DFT results

Compound	Space group	System	Method	Remark	ΔE vs. Pmm2 order [meV per atom]
orthorhombic Nb₂CN	Pmmm	chemically ordered, Pmmm	SevenNet-l3i5 (machine-learned potential)	-	8.583
orthorhombic ordered In₀.₅Al₀.₂₅Ga₀.₂₅As₀.₇₅Sb₀.₂₅	Amm2	Amm2-ordered, unlike-pair fraction 50%	DFT (r2SCAN)	doubtful: it includes the strain energy of another functional's geometry	9.733
orthorhombic ordered In₀.₇₅Al₀.₂₅P₀.₅As₀.₅	Fmm2	Amm2-ordered, unlike-pair fraction 50%	WC	doubtful: it includes the strain energy of another functional's geometry	-4.979
orthorhombic ordered MoS₁.₅Se₀.₅	Pmc2₁	-	GFN1-xTB (tight binding)	doubtful: it relaxed to a cell whose proportions differ from the given one's by over 8%	0.101
Pb2SSe	R-3m	-	DFT (PBE)	-	-7.412
triclinic GaAlPBi	P1	-	PBE+D3	doubtful: it includes the strain energy of another functional's geometry	10.42
orthorhombic ordered Sc₀.₅In₀.₅N	Pmmm	-	revPBE	doubtful: it includes the strain energy of another functional's geometry	-16.55
Sc2AlInN4	Pmmm	-	PET-OMat-S (machine-learned potential)	-	-7.551
cubic ordered BaHf₀.₅Ti₀.₅O₃	Fm3̄m	-	PBEsol+U	doubtful: it includes the strain energy of another functional's geometry	-14.63
InAl3P2As2	Fmm2	-	DFT (PBEsol)	-	-5.605
orthorhombic Al₃In₃P₃Sb₂As	Amm2	-	PBE+D4	doubtful: it includes the strain energy of another functional's geometry	-5.807
cubic ordered SrHf₀.₅Ti₀.₅O₃	Fm3̄m	-	DFT (PBEsol)	doubtful: the cells may differ in a second way, such as a distortion that only some of them made, so their differences needn't come from the stated change	-10.77
monoclinic ordered Ta₀.₂₅Nb₀.₇₅Sb	Cm	-	DFT (r2SCAN)	doubtful: it includes the strain energy of another functional's geometry	-0.052
ScBa2TaO6	P4/mmm	P4/mmm order with 67% unlike pairs	hybrid DFT (HSE06)	doubtful: it includes the strain energy of another functional's geometry	-38.53
tetragonal ordered Ba₀.₅Sr₀.₅TiO₃	P4/mmm	-	rigid-ion Morse (force field)	doubtful	2.658
orthorhombic ordered InP₀.₂₅As₀.₇₅	Fmm2	-	PET-MAD-S 1.6 (machine-learned potential)	-	-1.072